DFT results

Formula & Space group & Method & Density of states within about 0.2 eV of the Fermi level [states/eV per atom] \\
\hline
LiYbSi & P-6m2 & r2SCAN & 0.488 \\